r2SCAN-D4//ωB97X-D3(BJ) run on gaseous InHI, name: hydridoiodoindium (remark: not checked against measurements; probably a little low, as the bonds to iodine come out too short) finished: E(neutral) − E(anion) with both at the neutral equilibrium geometry = 1.61 eV, vertical photodetachment energy of the anion = 2.41 eV
r2SCAN+rVV10 run on free-standing (101) slab of polar orthorhombic (Pca21) ZrO₂ with 7 cation layers, polar axis along c, clean surfaces (remark: the same calculation in HSE06 missed its lab check; it may have no barrier to the lower form; only metastable; the k-mesh can miss a band edge) finished: ionisation potential from the bulk valence band maximum at the positively polarised face = 6.07 eV, ionisation potential from the bulk valence band maximum at the negatively polarised face = 7.50 eV